Q: What does PET-MAD-S 1.6 (machine-learned potential) give for ordered AcLuTe2.5S0.5 [Cm, no. 8] (-0.8% biaxial strain in the (010) plane)?
A: The strain energy E_s is 1.376 meV/atom and the average in-plane normal stress (+ tensile, − compressive) is -0.826 GPa.